Q: What does PBEsol (partly with r²SCAN force constants) + T-matrix and Boltzmann transport give for S incorporated on the O sublattice in α-gallia (R3̄c, no. 167) (defect conc. 1E20/cm³, charge 0) (remark: the same calculation in r2SCAN missed its lab check)?
A: The mean phonon-defect scattering rate at 1.5 THz (mass perturbation only) is 0.013 ns⁻¹, the mean phonon-defect scattering rate at 2 THz (mass perturbation only) is 0.042 ns⁻¹, the mean phonon-defect scattering rate at 3 THz (mass perturbation only) is 0.21 ns⁻¹, the mean phonon-defect scattering rate at 4 THz (mass perturbation only) is 0.43 ns⁻¹, the mean phonon-defect scattering rate at 6 THz (mass perturbation only) is 0.57 ns⁻¹ and the mean phonon-defect scattering rate at 8 THz (mass perturbation only) is 12 ns⁻¹.

Q: What does transition-state theory on r²SCAN+rVV10 give for the reaction O-W(NtBu)2(NMe2)* + H2O2 → O-W(NtBu)2(OOH)* + HNMe2 (co-reactant's ligand exchange; following O-H* + W(NtBu)2(NMe2)2 → O-W(NtBu)2(NMe2)* + HNMe2; the grafted W is bonded to one O of the surface) on α-cristobalite SiO2(101) with 4.9 single silanols per nm² (1.63 nm² cell) (remark: this method missed its lab check on barriers; the products lie above the transition state)?
A: The base-10 logarithm of the forward reaction rate (s⁻¹ per vacant site) for the gaseous reactant at 1 Torr and 100 °C is 4.8, the base-10 logarithm of the forward reaction rate (s⁻¹ per vacant site) for the gaseous reactant at 1 Torr and 200 °C is 3.7, the base-10 logarithm of the forward reaction rate (s⁻¹ per vacant site) for the gaseous reactant at 1 Torr and 300 °C is 3.1, the base-10 logarithm of the forward reaction rate (s⁻¹ per vacant site) for the gaseous reactant at 1 Torr and 400 °C is 2.6, the common logarithm of the rate coefficient in s⁻¹ for reaction from the adsorbed state at T = 100 °C is 6.7 and the common logarithm of the rate coefficient in s⁻¹ for reaction from the adsorbed state at T = 200 °C is 7.7.

Task: estimate the optB88-vdW on rev-vdW-DF2 geometries result for an ordered monolayer of the carboxylic acid C13H26O2 (R-COOH → RCOO* + ½ H2, R = dodecyl) on bare Ni(111) (4.81 molecules per nm², 1 per cell) (remark: this kind of calculation missed its lab check; such changes were mostly too negative; noisy by about 0.05 eV).
Answer: work function change upon coating -1.49 eV

Task: estimate the r²SCAN+rVV10//rev-vdW-DF2 result for the reaction Ru(CH2CHCHCH2)(CO)3* → Ru(CO)3* + CH2CHCHCH2* on Ru(0001) precovered with 10.1 O per nm² (1.59 nm² cell) (remark: the same calculation in rev-vdW-DF2 missed its lab check on clean surfaces' barriers; a ligand is bound by another atom than usual; the barrier may be too high, as the path starts above the reactants' lowest state; only an estimate, as no saddle converged).
Answer: reaction barrier measured from the adsorbed reactant 1.15 eV

Task: estimate the r²SCAN with semicore states result for an O atom (bonded to 3 In at 2.06 to 2.13 Å) in amorphous indium-zinc oxide (2:1 In:Zn) (melt-quench model no. 8, without defects) (remark: such values missed their lab check; a learned potential made the glass).
Answer: ¹⁷O quadrupole coupling C_Q (eQV_zz/h) 3.82 MHz

Q: What does ωB97X-D3(BJ) give for the TS of the ligand exchange WF₆(g) + GeH₄(g) → WHF₅(g) + GeH₃F(g) (S = 0 pathway)?
A: The forming Ge–F bond length is 2.04 Å and the Mayer bond order of the incipient Ge···F bond is 0.36.

Q: What does RPBE ΔSCF on r²SCAN+rVV10 geometries give for a C atom (in C8H20N2Si; bonded to 3 H and C; one of 4 alike) of reacted SiH2(NEt2)2 (split into C8H20N2Si (on Ir) and 2 × H (on Ir)) on uncovered (111) face of iridium (coverage = 0.63/nm2) (remark: not checked against measurements; other products may be lower; a charge-transfer final state, so the main line may lie higher)?
A: The core-level C 1s binding-energy shift (relative to C bonded to 3 H and C in gaseous SiH2(NEt2)2, after adding the adsorbate-free surface's work function) is 0.07 eV.

Task: estimate the rev-vdW-DF2 result for an ordered monolayer of the amine C4H11N (R-NH2 → RNH2*, R = butyl) on pristine (110) surface of rutile TiO₂ (surface density 2.61 molecules per nm², 1 in each cell) (remark: sensitive to the slab's thickness).
Answer: number of gauche defects in the chains 0 per cell, average number of bonds between adsorbate and surface, Nb 1 per molecule and adsorbate nitrogen to surface titanium bond length 2.27 Å